[PBEsol] Na4Au3 [Cmmm], +1% biaxial strain parallel to (001), zero out-of-plane strain: density of states within about 0.2 eV of the Fermi energy = 0.264 states/eV per atom, strain energy = 1.107 meV atom⁻¹, ⟨σ_∥⟩ (tension positive) = 0.896 GPa
[PET-OMat-S (machine-learned potential)] Al4C2Ge [R3m] (remark: without LO-TO splitting): highest optical phonon frequency at Γ = 805 cm-1